Computed values

According to LAK ΔSCF on r²SCAN geometries, an In atom (with a share of the trapped electrons; neighbours O at 2.08, 2.12 and 2.15 Å; nearest metal In at 2.96 Å; 5.43 Å from the defect) at interstitial H (charge -1; as a hydroxyl; nearest metals Ga at 2.5 Å, In at 2.6 Å, Zn at 2.8 Å, In at 3.0 Å and In at 3.1 Å) in amorphous InGaZnO4 of low density (5.24 g/cm³) (remark: not checked against measurements; a learned potential made the glass; metals trap two of the electrons, and in HSE06 such forms are almost never as stable as charge +1; without the cell's charged background, about 0.2 eV higher per unit of positive charge) has an In 3d binding energy relative to the average for indium in the defect-free film of -0.56 eV. At the r2SCAN meta-GGA level, an O atom (bonded to 2 In and 1 Ga at 1.80 to 2.18 Å) in a-InGaZnO (In:Ga:Zn = 2:3:1) (defect-free, quenched sample 1) (remark: such values missed their lab check; a learned potential made the glass) shows a C_Q (e²qQ/h) of ¹⁷O of 4.12 MHz and a quadrupolar asymmetry of 0.37. At the r²SCAN+rVV10 level, Si(100)-(2×1), with one H on each dimer atom, after replacing 6.8 H per nm² by Br (1.18 nm² cell) (remark: from a provisional projection) shows a mean Br-Si ICOHP for added bromine bonded to 1 Si of -6.51 eV and a mean BO(Br–Si) by ICOBI, added Br bonded to 1 Si of 0.95. At the HSE06-D3(BJ)//r²SCAN+rVV10 level, the reaction Sc* + F* + Sn(acac)2(g) → Sc(acac)* + SnF(acac)(g) at a top Sc atom (originally bonded to 6 F) on ScF3(100) (6-fold coordinated site) (1.62 nm² cell) (remark: not checked against measurements) shows a reaction energy of ligand uptake of -1.16 eV. According to B2GP-PLYP-D3(BJ)//ωB97X-D3(BJ), the gas-phase dissociative ionization e⁻ + c-C4F8 → c-C4F7⁺ + F + 2 e⁻ (parent molecule: octafluorocyclobutane) (remark: this method's mean absolute error is over its lab check's limit) has a thermodynamic threshold energy at 0 K of 14.94 eV. At the ωB97X-D3(BJ) level, gaseous Ir(PH3)⁻ (triplet, anion of: (phosphine)iridium) (remark: a ground state's spin is unsure) shows an Ir–P distance of 2.121 angstrom. According to harmonic transition-state theory on rev-vdW-DF2, the reaction Rh(acac)(cod)* → Rh(cod)* + acac* on Rh(111) precovered with 5.1 H per nm² (1.57 nm² cell, acac: acetylacetonate, cod: 1,5-cyclooctadiene) (remark: this method missed its lab check on clean surfaces' barriers; DFT didn't follow the whole path; an earlier saddle may be higher; may be too fast, as any rise to the separated fragments isn't counted) has a log10(kf/s⁻¹) at 200 °C of 10.1, a log10(kf/s⁻¹) at 300 °C of 10.7, a log10(kf/s⁻¹) at 400 °C of 11.2 and a log10(reaction probability per collision from the gas) at 300 °C, site blocking by the layer ignored of 0.0. At the r²SCAN-D4/SMD//B3LYP-D4 level, water attack on the SiN_x model cluster Si(NH2)3-NHSiF3 in the aqueous phase with rupture of the Si–N bond (3 further explicit waters, in pure water, an alternative to the lowest path found, associative path) (remark: this method missed its lab check; ωB97M-V's Si-N barriers are far below those from measured etch rates) shows a maximum Gibbs energy rise from the reactants or any minimum to a later transition state at 25 °C of 91.6 kJ/mol. According to r²SCAN-D4//ωB97X-D3(BJ), the reaction MoO2Cl2(OH2)(g) + e⁻ → MoOCl2(OH2)⁺(g) + O(g) + 2e⁻ (remark: not checked against measurements) has a thermodynamic threshold energy at 0 K of 13.74 eV. According to optB88-vdW//rev-vdW-DF2, splitting of adsorbed cyclo[CH(SiI2)CHCHCHCH] into adsorbed Cp and adsorbed SiI2 on the Ni/Si-terminated (111) facet of NiSi (remark: the same calculation in rev-vdW-DF2 missed its lab check) has an ETS − EIS, with the adsorbed reactant as initial state of 0.54 eV. According to B2GP-PLYP-D3(BJ)//ωB97X-D3(BJ), the gas-phase dissociative electron attachment e⁻ + ScCl3(SMe2) → ScCl2(SMe2)⁻ + Cl (remark: not checked against measurements; a ground state's spin is unsure) has a thermodynamic threshold energy at 0 K of 5.01 eV. According to r2SCAN meta-GGA, an O atom (bonded to 3 In and 1 Zn; 3.48 Å from the defect) at interstitial H (charge -1; as a hydroxyl; nearest metals Zn at 2.5 Å, In at 2.6 Å, In at 2.7 Å, Zn at 2.8 Å and In at 2.8 Å) in amorphous In-Zn-O with In:Zn = 1:1 (remark: such values missed their lab check; a learned potential made the glass; it may ionize in a larger cell; metals trap two of the electrons, and in HSE06 such forms are almost never as stable as charge +1; includes a lasting rearrangement of the glass) has a C_Q (e²qQ/h) of ¹⁷O of 2.65 MHz and a quadrupolar asymmetry of 0.51. According to r2SCAN meta-GGA, a Zn atom (neighbours O at 1.80, 1.87 and 2.01 Å; nearest metal In at 2.81 Å; 2.45 Å from the defect) at an O vacancy (charge +2; the missing O was bonded to 3 In and 1 Zn; nearest metals In at 2.1 Å, In at 2.2 Å, Zn at 2.4 Å, In at 2.8 Å and Zn at 3.5 Å) in a-InGaZnO (In:Ga:Zn = 1:1:2) (remark: not checked against measurements; a learned potential made the glass; includes a lasting rearrangement of the glass; without the cell's charged background, about 0.2 eV higher per unit of positive charge; with the core hole its sign may differ) has an initial-state Zn 1s core-level shift (CLS) from the mean Zn binding energy in the defect-free film of 0.90 eV and a defect-induced initial-state shift in the Zn 1s binding energy of the same atom of 0.83 eV. At the r²SCAN+rVV10 level, Dy-doped rutile TiO2 with 2 Dy replacing Ti and 1 O vacancy per 8 formula units (lowest arrangement found, stress-free, space group Imm2, the ideal rutile cell's axes a ≤ b) (remark: not checked against measurements) shows a lattice constant a of 4.746 angstrom, a length of lattice vector b of 4.746 angstrom, a unit cell parameter c of 3.142 angstrom, a volume per formula unit of 35.18 Å3 and a maximum deviation of the cell angles from 90° of 6.1 degrees. According to RPBE//rev-vdW-DF2, the reaction Zr(Cp)* + H* → Zr* + CpH* on Si-terminated ZrSi2(021) (axes c < a < b) (remark: only an estimate, as no saddle converged) has an E_act vs. separately adsorbed reactants of 3.54 eV. According to HSE06 + Boltzmann transport with a constant mean free path, NaTl in Fd-3m, #227 (r2SCAN structure) (remark: the same calculation in r2SCAN missed its lab check; the lattice has imaginary phonons at 295 K in one or more functionals) has a Hall carrier density at 295 K from the absolute value of the average Hall coefficient of 0.796 ×10²² cm⁻³ and a Hall mobility per nanometre of carrier mean free path (T = 295 K) of 3.08 cm² V⁻¹ s⁻¹. According to DD-PBE0 on r²SCAN geometries, an extra Mo atom in amorphous Al2O3 (charge +2, Fermi level at mid-gap, mean over cells' lowest sites) (remark: not checked against measurements; a learned potential made the glass; the glass settled further in some cells; this method may prefer other sites) has a dissolution energy with respect to a free Mo atom of -3.67 eV. According to DFT (PBEsol), anatase TiO2 ((100) film at -1% biaxial strain, space group Imma, the ideal anatase cell's axes, single domain at 0 K and fixed strain) (remark: the same calculation in r2SCAN+rVV10 missed its lab check) has an out-of-plane dielectric constant between fields of ±1 MV/cm of 71.5, an induced polarization along the film normal at E = 1 MV/cm of 6.24 μC cm⁻² and a stored energy density at an out-of-plane field of 1 MV/cm of 3.10 J/cm³. At the CCSD(T)//ωB97X-D3(BJ) level, the gas-phase dissociative ionization e⁻ + SnMe2F → SnMeF⁺ + CH3 + 2 e⁻ (remark: not checked against measurements) shows a thermodynamic threshold energy at 0 K of 10.00 eV. According to r²SCAN+rVV10//rev-vdW-DF2, the surface reaction CHCCH_ads → CHC_ads + CH_ads on RuAl(100), Al termination (remark: not checked against measurements) has an energy of reaction with all species adsorbed separately of 1.03 eV. According to r2SCAN meta-GGA, an ordered alloy formed by replacing 1 out of every 8 Ga atoms with Ge in GaAs in F-43m, #216 (neutral Ga7GeAs8 cell of symmetry F-43m, in tension along [111], other stresses relaxed) has an interatomic distance of the most elongated Ga-As neighbor pair at 12.5% strain in tension of 2.746 angstrom, an interatomic distance of the most elongated Ga-As neighbor pair at 15% strain in tension of 2.840 angstrom, an interatomic distance of the most elongated Ga-As neighbor pair at 16.7% strain in tension of 2.932 angstrom, an interatomic distance of the most elongated Ga-As neighbor pair at 17.5% strain in tension of 2.975 angstrom, an interatomic distance of the most elongated Ga-As neighbor pair at 18.8% strain in tension of 3.040 angstrom and an interatomic distance of the most elongated Ga-As neighbor pair at 20% strain in tension of 3.152 angstrom. At the DFT-LDA level, wurtzite GaN with 16.7% La on the cation sublattice ((0001) film at +1% biaxial strain, one quasi-random Ga40La8N48 cell, lowest unconstrained path found for polarization reversal in 48 formula units) (remark: not checked against measurements) shows a polarization switching barrier of 66.9 meV per formula unit. According to r²SCAN+rVV10, a free-standing (101) film of 5 cation layers cut from tetragonal (P42/nmc) HfO2 (indexed on a 3.6 × 3.6 × 5.2 Å cell, 1×2 cell, bare) (remark: this method missed its lab check; it may have no barrier to the lower form; only metastable) has a relative change in interlayer spacing from the bulk value for cation layers 1 and 2 (layer 1 at the surface, mean of the two faces) of -1.4 % and a relative change in interlayer spacing from the bulk value for cation layers 2 and 3 (layer 1 at the surface, mean of the two faces) of -0.1 %. At the r²SCAN+rVV10 + transition-state theory with a kT/h prefactor level, an O vacancy near the interface of SiO2 on Si(001) (0.0 Å into the Si from interface 1, total charge 0, reaction: Si-Si + H2 → Si-H + H-Si) (remark: one path at one site in one model; the reactants have a lower arrangement; not checked against measurements) shows a log₁₀ of the forward reaction rate (s⁻¹) including zero-point energy at 125 °C of -3.9 and a log₁₀ of the forward reaction rate (s⁻¹) including zero-point energy at 400 °C of 3.2.